Computed values

GGA-PBE gives monoclinic ordered Sc0.75Al0.25N (Pm) (+3% uniaxial strain along [100]) a hole eff. mass (directional harmonic avg.) of 0.478 m₀, a strain energy of 3.718 meV/atom and a uniaxial stress σ (positive in tension) of 2.848 GPa. r2SCAN+rVV10 gives molybdic oxide-II (P2_1/m) (remark: without LO-TO splitting) an ω_max(Γ) of 1048 cm-1. As measured, MoO3 (Pnma) has a highest zone-centre phonon of 996 cm⁻¹ (298 K, b_u Mo-O stretch, infrared). GGA-PBEsol gives orthorhombic ordered Ge0.5Sn0.5O2 (Cmmm) a lowest zone-center optical phonon frequency (negative if imaginary) of 116.2 cm-1. GGA-PBEsol predicts that orthorhombic AlGa2N3 (Imm2) (+1% uniaxial strain along [010]) has a hole eff. mass (directional harmonic avg.) of 0.525 m₀, a strain energy of 0.957 meV/atom and a uniaxial stress σ (positive in tension) of 2.802 GPa.